1. L10 iron platinum [P4/mmm], (110) slab, 7.6 Å thick layer: LDA density of states within about 0.2 eV of the Fermi level 1.167 states/eV per atom, largest spin moment on one atom 2.989 μB
2. BaCoFeAs2 [I-4m2], (100) surface, 3.9 Å film: BLYP (remark: doubtful) density of states within about 0.2 eV of the Fermi level 1.497 states/eV per atom
3. copper, thin film exposing the (0001) face, ca. 15 Å thick, outermost copper exchanged for gold: GGA-PBEsol density of states within about 0.2 eV of the Fermi level 0.311 states/eV per atom
4. Hf4CN3 [C2/m], (010) surface, 8.0 Å film: r²SCAN density of states within about 0.2 eV of the Fermi level 0.490 states/eV per atom
5. VSn2S2Se4 [C2/m], sheet, 2 layers: GGA-PBEsol (remark: doubtful: the cells may differ in a second way, such as a distortion that only some of them made, so their differences needn't come from the stated change) density of states within about 0.2 eV of the Fermi level 0.433 states/eV per atom, spin polarisation near the Fermi level 60.24 %, largest spin moment on one atom 1.159 μB
6. monoclinic Ni3Te2 [P2_1/m], (010) slab, 3.8 Å thick layer: LDA density of states within about 0.2 eV of the Fermi level 0.910 states/eV per atom
7. orthorhombic MnCoSi [Pnma], (010) slab, 3.5 Å thick layer: r²SCAN density of states within about 0.2 eV of the Fermi level 0.559 states/eV per atom, spin polarisation near the Fermi level -21.53 %, largest spin moment on one atom 3.414 μB
8. tin, thin film exposing the (100) face, thickness: approx. 12 Å: PBE+SOC (remark: doubtful: the k-mesh, or the interpolation on it, may be too coarse) density of states within about 0.2 eV of the Fermi level 0.454 states/eV per atom
9. B2 ruthenium aluminide [Pm-3m], (110) slab, 12.6 Å thick layer: r²SCAN density of states within about 0.2 eV of the Fermi level 0.845 states/eV per atom
10. tungsten disilicide, thin film exposing the (001) face, thickness: approx. 12 Å: PW91 density of states within about 0.2 eV of the Fermi level 0.518 states/eV per atom
11. L10 NiFe, (110) slab, 8.7 Å thick layer: GGA-PBEsol density of states within about 0.2 eV of the Fermi level 0.874 states/eV per atom, spin polarisation near the Fermi level -58.20 %, largest spin moment on one atom 2.906 μB
12. tetragonal Nb2Cr2CN [P4mm], (110) slab, 6.4 Å thick layer: r²SCAN density of states within about 0.2 eV of the Fermi level 0.505 states/eV per atom